Calculated properties

[HSE06] InAl₄PSb₄ (I4̄): formation enthalpy = -0.33 eV atom⁻¹